First-principles data

## wurtsalt ZnZrN₂
r2SCAN meta-GGA results
mean longitudinal polar phonon: 74 meV

## Cu2C5NH4SCl (Pc)
r2SCAN meta-GGA results
elastic constant (C44): 11.8 GPa
elastic constant (C55): 9.2 GPa
elastic constant (C66): 6.3 GPa
elastic constant (C15): -4.1 GPa
elastic constant (C25): -6.0 GPa
elastic constant (C35): -5.3 GPa

## hexagonal Pd₂Ge
r2SCAN meta-GGA results
mean linear thermal expansion (100 K): 11.1 ppm/K
mean linear thermal expansion (200 K): 13.7 ppm/K
mean linear thermal expansion (300 K): 14.3 ppm/K
mean linear thermal expansion (400 K): 14.6 ppm/K
mean linear thermal expansion (500 K): 14.7 ppm/K
mean linear thermal expansion (700 K): 14.8 ppm/K

## Rb₃PdF₅ (P4/mbm, tetragonal)
r2SCAN meta-GGA results
remark: has imaginary modes; without LO-TO splitting
top optical phonon: 541 cm-1

## 3R-NbS₂ (R3m, rhombohedral), Nb 3d5/2 photoelectron line
HSE06 hybrid DFT results
binding energy from the valence band top: 202.18 eV

## BN (P-6m2, hexagonal)
r2SCAN and r2SCAN+rVV10 results
static permittivity: 5
experimental value: BN (phase not stated): static permittivity 7.1

## Ac₂SiI₂ (R-3m, rhombohedral)
r2SCAN+rVV10 results
remark: without LO-TO splitting
top optical phonon: 259 cm-1

## AlH₃ (R-3c, rhombohedral), T/K = 600
r2SCAN meta-GGA results
frequency below which heat is carried in 100 nm grains (50%): 188 cm-1
frequency below which heat is carried in 100 nm grains (90%): 304 cm-1

## Hf₂Pt₂GaSb (I-42d, tetragonal), negative charge carriers (e⁻)
HSE06 + SOC results
Seebeck coefficient at 600 K (doping 1e+18 per cm³): -643 μV/K
Seebeck coefficient at 600 K (doping 1e+19 per cm³): -446 μV/K
Seebeck coefficient at 600 K (doping 1e+20 per cm³): -257 μV/K
Seebeck coefficient at 600 K (doping 1e+21 per cm³): -97 μV/K

## CsCl-type RuSi, Si 2p photoelectron line, reference: silicon, in space group 227
r2SCAN meta-GGA results
binding energy from the Fermi level: 100.20 eV
binding energy shift: 1.41 eV
initial state part of the shift: 1.69 eV
screening part of the shift: -0.28 eV

## TlBiTe₂ (R-3m, rhombohedral)
r2SCAN and r2SCAN+rVV10 results
static permittivity: 95

## BaLa₂ZnS₅ (I4/mcm, tetragonal)
r2SCAN meta-GGA results
vibrational free energy (50 K): 30 meV/atom
vibrational free energy (100 K): 25 meV/atom
vibrational free energy (200 K): 5 meV/atom
vibrational free energy (298 K): -27 meV/atom
vibrational free energy (600 K): -167 meV/atom
vibrational free energy (1000 K): -411 meV/atom

## ordered HgGe₀.₅Si₀.₅P₂ (I-4, tetragonal)
r2SCAN meta-GGA results
highest polar longitudinal frequency: 472 cm-1

## Li₂HgGeSe₄ (I-42m, tetragonal)
r2SCAN+rVV10 results
mean on site force constant (Li): 51 N/m
mean on site force constant (Hg): 63 N/m
mean on site force constant (Ge): 216 N/m
mean on site force constant (Se): 117 N/m

## Ni2SiO4 (Pnma)
r2SCAN+U results
mean phonon frequency (Ni): 223 cm-1
mean phonon frequency (Si): 579 cm-1
mean phonon frequency (O): 507 cm-1

## Al₂O₃ (C2/m, monoclinic), negative charge carriers (e⁻)
r2SCAN + SOC results
Seebeck coefficient at 600 K (doping 1e+18 per cm³): -466 μV/K
Seebeck coefficient at 600 K (doping 1e+19 per cm³): -271 μV/K
Seebeck coefficient at 600 K (doping 1e+20 per cm³): -104 μV/K

## ordered Ba₀.₅Sr₀.₅TiN₂ (P4mm, tetragonal)
r2SCAN meta-GGA results
rms displacement along one axis at 0 K (Ba): 0.036 Å
rms displacement along one axis at 0 K (Sr): 0.043 Å
rms displacement along one axis at 0 K (Ti): 0.037 Å
rms displacement along one axis at 0 K (N): 0.059 Å

## MgZn₂(AsO₄)₂ (P2₁/c, monoclinic), negative charge carriers (e⁻)
HSE06 + SOC results
Seebeck coefficient at 900 K (doping 1e+18 per cm³): -518 μV/K
Seebeck coefficient at 900 K (doping 1e+19 per cm³): -321 μV/K
Seebeck coefficient at 900 K (doping 1e+20 per cm³): -142 μV/K

## Sr₆ScGa(BO₃)₆ (R-3, rhombohedral), T/K = 300
r2SCAN meta-GGA results
frequency below which heat is carried in 100 nm grains (50%): 61 cm-1
frequency below which heat is carried in 100 nm grains (90%): 196 cm-1

## brannerite-type MgV₂O₆, T/K = 300
r2SCAN+rVV10 results
median speed (heat carriers along the best direction): 2.9 km/s
median lifetime (heat carriers along the best direction): 2.6 ps

## AgCuSbO4 (Imma)
r2SCAN meta-GGA results
remark: without LO-TO splitting
top optical phonon: 631 cm-1

## HfGeTe4 (Cmc21), at 600 K
r2SCAN+rVV10 results
lattice thermal conductivity within one 100 nm grain (a): 2.4 W/(m K)
lattice thermal conductivity within one 100 nm grain (b): 0.29 W/(m K)
lattice thermal conductivity within one 100 nm grain (c): 0.88 W/(m K)

## MgIn₂S₄ (I-42m, tetragonal), T/K = 300
r2SCAN+rVV10 results
lattice thermal conductivity within one 100 nm grain (a): 5.0 W/(m K)
lattice thermal conductivity within one 100 nm grain (b): 5.0 W/(m K)
lattice thermal conductivity within one 100 nm grain (c): 2.8 W/(m K)

## SrSeO₄ (Cmcm, orthorhombic)
r2SCAN meta-GGA results
isochoric specific heat at 298 K: 0.486 J/(g K)

## BaRhAsO₆ (P312, trigonal), T/K = 300
r2SCAN meta-GGA results
frequency below which heat is carried in 100 nm grains (50%): 79 cm-1
frequency below which heat is carried in 100 nm grains (90%): 230 cm-1

## Sr₃Al₃Ge₂SbO₁₄ (P321, trigonal), negative charge carriers (e⁻)
HSE06 + SOC results
Seebeck coefficient at 300 K (doping 1e+18 per cm³): -385 μV/K
Seebeck coefficient at 300 K (doping 1e+19 per cm³): -196 μV/K
Seebeck coefficient at 300 K (doping 1e+20 per cm³): -60 μV/K

## double perovskite Ba₂ErSbO₆, T/K = 300
r2SCAN meta-GGA results
frequency below which heat is carried (50%): 84 cm-1
frequency below which heat is carried (90%): 186 cm-1

## BiScSe₃ (R3m, rhombohedral), negative charge carriers (e⁻)
r2SCAN + SOC results
remark: The undoped crystal's own electrons and holes change the coefficient by 10 μV/K or more up to 10¹⁸ per cm³ at 600 K and up to 10¹⁹ at 900 K, and the second set's often at heavier doping and lower temperature too. Those values hang on the gap, and on giving electrons and holes the same relaxation time. r2SCAN usually makes a gap too narrow. HSE06 gives these bands a gap of 0.65 eV
Seebeck coefficient at 900 K (doping 1e+18 per cm³): -42 μV/K
Seebeck coefficient at 900 K (doping 1e+19 per cm³): -317 μV/K
Seebeck coefficient at 900 K (doping 1e+20 per cm³): -185 μV/K
Seebeck coefficient at 900 K (doping 1e+21 per cm³): -55 μV/K

## Y₂AlSi₂ (Immm, orthorhombic)
r2SCAN meta-GGA results
rms displacement at 298 K (Y, a): 0.070 Å
rms displacement at 298 K (Y, b): 0.072 Å
rms displacement at 298 K (Y, c): 0.065 Å
rms displacement at 298 K (Al, a): 0.075 Å
rms displacement at 298 K (Al, b): 0.088 Å
rms displacement at 298 K (Al, c): 0.096 Å

## Mg3N2 (R-3c)
r2SCAN meta-GGA results
highest phonon frequency: 685 cm-1
highest longitudinal phonon frequency at gamma: 685 cm-1
mean phonon frequency: 385 cm-1
Debye temperature of the mean phonon frequency: 739 K
widest phonon gap: 0 cm-1
zero point energy: 71.6 meV/atom

## ErSF (P4/nmm, tetragonal), T/K = 600
r2SCAN meta-GGA results
median free path (heat carriers): 9.1 nm
median speed (heat carriers): 2.7 km/s
median lifetime (heat carriers): 3.1 ps

## Sm₃CuSiS₇ (P6₃, hexagonal)
r2SCAN meta-GGA results
mean on site force constant (Sm): 120 N/m
mean on site force constant (Cu): 106 N/m
mean on site force constant (Si): 310 N/m
mean on site force constant (S): 140 N/m